Calculated properties

InGaS3 in P6_3/mmc, #194 / r2SCAN meta-GGA / lattice constant a 3.966 Å / lattice constant c 15.53 Å / density 4.406 g/cm³ / mean distance to the nearest neighbour 2.457 Å
SrSbS4 in P-1, #2, +1.5% (001) biaxial strain / r2SCAN meta-GGA / lattice constant a 5.649 Å / lattice constant b 7.091 Å / lattice constant c 8.366 Å / density 3.530 g/cm³ / mean distance to the nearest neighbour 2.429 Å / shortest distance from S to its first shell of neighbours 2.076 Å